Calculated properties

Calculations on the gas-phase reaction YCl3(OH2) → YCl3 + H2O with PBE0-D3(BJ) yield a R(Y-O_LG) in the reactant, LG = leaving group of 2.341 Å, a Wiberg-Mayer bond order to the leaving group (total) of 0.35, a relaxed force constant of the breaking bond of 87 N/m, a Σq_Bader over the atoms of the leaving ligand, reactant state of 0.05 e and an electronic dissociation energy to frozen fragments of 122 kJ/mol.
Calculations on the gas-phase reaction YCl3(thf) → YCl3 + THF (thf: tetrahydrofuran) with PBE0-D3(BJ) yield a R(Y-O_LG) in the reactant, LG = leaving group of 2.267 Å, a Wiberg-Mayer bond order to the leaving group (total) of 0.40, a relaxed force constant of the breaking bond of 115 N/m, a Σq_Bader over the atoms of the leaving ligand, reactant state of 0.08 e and an electronic dissociation energy to frozen fragments of 162 kJ/mol.
With PBE0-D3(BJ), we obtain for the gas-phase reaction YCp2(OMe) → YCp2 + OMe a R(Y-O_LG) in the reactant, LG = leaving group of 2.014 Å, a Wiberg-Mayer bond order to the leaving group (total) of 0.95, a relaxed force constant of the breaking bond of 290 N/m, a Σq_Bader over the atoms of the leaving ligand, reactant state of -0.73 e and an electronic dissociation energy to frozen fragments of 476 kJ/mol.